First-principles data

When perovskite O3ScV (+0.5% uniaxial strain along [010]) is calculated with r²SCAN, the magnetic moment is 0.40 μB/atom. We ran PBEsol+SOC on Br6GeMn2 (P-31m) and found that its magnetic moment is 1.11 μB/atom. We ran GGA-PBEsol on ordered Fe3Sn0.5Si0.5 (P4/mmm) (spins ferromagnetic) and found that its magnetic moment is 1.38 μB/atom. We ran PBEsol+SOC on BaMn4P4Y (P4/mmm) and found that its magnetic moment is 0.52 μB/atom. When CuMnO2 (P-1) (+1% uniaxial strain along [100], other dimensions held) is calculated with GGA-PBEsol, the magnetic moment is 0.00 μB/atom. We ran SCAN+rVV10 on AgCoInMg (P-42m) and found that its magnetic moment is 0.40 μB/atom. We ran OFR2 on MnNb2Pt9 (P4/mmm) and found that its magnetic moment is 0.42 μB/atom. We ran GGA-PBEsol on CoAu2Ga2 (P3m1) and found that its magnetic moment is 0.14 μB/atom. We ran AM05 on Ni5Pd3 (P4/mmm) and found that its magnetic moment is 0.55 μB/atom. We ran HSE06 on Fe2Pd3 (Cmcm) (spins parallel) and found that its magnetic moment is 1.50 μB/atom. When S2V (P-6m2) (on the lattice of MoS2) is calculated with rev-vdW-DF2, the magnetic moment is 0.27 μB/atom. When Li2MnSe4Zr (P2/m) (spins alternating (010) planes) is calculated with GGA-PBEsol, the magnetic moment is 0.00 μB/atom. When CrNV2Zn (P4/mmm) (on the lattice of CrFe2ZnN) is calculated with AM05, the magnetic moment is 0.00 μB/atom. We ran GGA-PBEsol on CmPt2 (Fd-3m) (+1% uniaxial strain along [111]) and found that its magnetic moment is 2.31 μB/atom. We ran r²SCAN on Fe14CoGa (Cmmm) and found that its magnetic moment is 2.33 μB/atom. We ran GGA-PBEsol on Fe2Pd5Pt2 (C2/m) (spins ferromagnetic) and found that its magnetic moment is 0.91 μB/atom.